{"compound": "CaTh2N2F4", "space_group": "I4/mmm", "system": "temperature: 300", "method": "Boltzmann equation in PBEsol", "isotropic average of κph at T = 300 K from the Peierls-Boltzmann equation at the PBEsol level [W m⁻¹ K⁻¹]": 5.33}
{"compound": "ThOSe", "space_group": "P4/nmm", "system": "temperature: 300", "method": "Boltzmann equation in PBEsol", "isotropic average of κph at T = 300 K from the Peierls-Boltzmann equation at the PBEsol level [W m⁻¹ K⁻¹]": 8.46}